Computed values

[DFT-LDA] delafossite PdCoO2: lattice parameter a = 2.785 angstrom, c-axis length = 17.53 angstrom, ρ_calc = 8.348 g/cc, average distance from each atom to its closest neighbor = 1.893 angstrom, shortest interatomic distance = 1.866 angstrom [lab value: a = 2.83, c = 17.743 Å (delafossite)]
[PBE+D3(BJ)] (11-20)-oriented CaGeSi surface [R3m], 7.8 Å thick layer: near-Fermi-level density of states (DOS, window half-width ≈ 0.2 eV) = 0.356 states/eV per atom
[rev-vdW-DF2] r-boron nitride [R3m], two-dimensional (2D) nanosheet, 2L (remark: doubtful): conduction band minimum below the vacuum level = 1.44 eV [lab value: BN (cubic, F-43m): electron affinity = -0.3 eV]
[DFT (PBEsol)] ordered Cd0.5Hg0.5S [R3m], neutral S-site vacancy (V_{S}) (next to 1 Cd and 3 Hg), supercell size: 28 atoms, reference: pure elements: formation energy E_f = 1.70 eV
[DFT-LDA] SnSSe [Cm], sheet, 2 layers (remark: doubtful): E_vac − E_VBM = 6.27 eV
[DFT-LDA] HfZrSeS2O3, two-dimensional (2D) nanosheet (remark: doubtful): E_vac − E_VBM = 5.43 eV
[DFT (PBE)] (11-20)-oriented GaAlNAs surface [R3m], 5.3 Å thick layer: average distance from each atom to its closest neighbor = 2.041 angstrom, extent of the slab's atomic coordinates along the surface normal = 4.595 angstrom, shortest interatomic distance = 1.845 angstrom
[PET-MAD-S 1.6 (machine-learned potential)] (11-20)-oriented PbSiGe2 surface [R3m], 6.3 Å thick layer: E_surf = 0.75 J/m^2
[DFT (PBEsol)] ordered GaP0.125As0.75Sb0.125 [Pmm2], neutral P-on-Ga antisite (P_{Ga}) (next to 3 As and 1 P), cell size N_atoms = 32: mean outward displacement of first-shell atoms from the defect site = 0.050 angstrom, largest host-atom relaxation distance = 0.179 angstrom
[DFT (PBE)] (11-20)-oriented Ge2SiC surface [R3m], 7.1 Å thick layer (remark: doubtful: it includes the strain energy of another functional's geometry): E_surf = 0.83 J/m^2
[DFT (PBE)] (11-20)-oriented DyGa2 surface [P6/mmm], 4.3 Å thick layer (remark: doubtful): near-Fermi-level density of states (DOS, window half-width ≈ 0.2 eV) = 2.621 states/eV per atom
[SevenNet-l3i5 (machine-learned potential)] chalcopyrite copper aluminum diselenide, neutral Al self-interstitial (Al_{i}), supercell size: 32 atoms, reference: pure elements: formation energy E_f = 2.24 eV
[DFT-LDA] ordered Al0.5In0.5GaS3 [R3]: speed of sound (longitudinal, polycrystalline) = 5.881 km s⁻¹, polycrystalline transverse sound velocity = 2.899 km s⁻¹, θD^el = 367.6 K
[DFT (PBE)] (110)-oriented ordered Sc0.25Ga0.25Al0.5N surface [P4mm], 10.7 Å thick layer: average distance from each atom to its closest neighbor = 2.024 angstrom, extent of the slab's atomic coordinates along the surface normal = 8.845 angstrom, shortest interatomic distance = 1.917 angstrom
[r²SCAN+rVV10] Cu5NiSn2 [Pmm2], neutral Sn vacancy (site 1 of 2), 32-atom cell: near-Fermi-level density of states (DOS, window half-width ≈ 0.4 eV) = 0.381 states/eV per atom
[DFT (PBE)] GeP3 [R-3m], (10-11) surface, 10.3 Å film (remark: doubtful: the k-mesh, or the interpolation on it, may be too coarse): near-Fermi-level density of states (DOS, window half-width ≈ 0.2 eV) = 0.262 states/eV per atom